Simulation summary

[rev-vdW-DF2] substitutional P on one Si site 0.6 Å below the Si-terminated C54-TiSi2(111) surface, axes a < b < c (remark: the clean surface is partly reconstructed): height of P above the clean surface's top atoms = -0.52 Å, displacement of P from the lattice site = 0.14 Å, distance from P to the nearest Si = 2.38 Å, distance from P to the nearest Ti = 2.41 Å, Bader charge of P = -1.13 e, largest displacement of a host atom = 0.16 Å